DFT results

| Formula | Space group | Method | Bulk modulus [GPa] |
|---|---|---|---|
| La$_3$Co$_4$Si$_4$ | I$\bar{4}$3m | DFT-PBEsol | 126 |
| Li$_2$SrRh | Pmmn | DFT-r2SCAN | 36 |
| Ra$_4$Ge$_2$O | P2$_1$/m | DFT-r2SCAN | 20 |
| C15 HfNi2 | Fd-3m | DFT-r2SCAN | 195 |
| LiAg$_3$Au$_3$ | Cmmm | DFT-r2SCAN | 109 |
| TaMnPt6 | P4/mmm | DFT-r2SCAN | 249 |
| Ru$_4$Rh$_5$ | R$\bar{3}$m | DFT-r2SCAN | 306 |
| Gd2Ru3Al | R-3m | DFT-r2SCAN | 137 |